{"formula": "zinc-blende magnesium telluride", "xc": "r2SCAN", "directionally averaged hole effective mass (harmonic mean) [m0]": 0.465}